DFT results

## dysprosium platinum germanide DyPtGe2 (Immm, #71)
r2SCAN results
intraband plasma frequency: 3.43 eV
rms band velocity at the Fermi level: 5.66 ×10⁵ m/s
ρ0 × λ: 25.7 ×10⁻¹⁶ Ω m²
minimum unscreened plasma frequency: 2.43 eV
largest intraband plasma frequency: 4.17 eV
product of resistivity and electron mean free path along the most favourable axis: 18.5 ×10⁻¹⁶ Ω m²

## Cr4MnGa (C2/m)
r2SCAN results
largest magnetic moment from the spin density integrated over an atomic sphere: 3.41 μB

## C10H10F6N2Ti (Ibam, #72)
r²SCAN+rVV10 results
mh* (∥ a): 15 m₀

## Y6IrBr10 (P-1)
r²SCAN+rVV10 results
me* at 10° from [01−1]: 5.6 m₀
me* at 14° from [1−1−1]: 9.4 m₀
me* at 15° from [111]: 15 m₀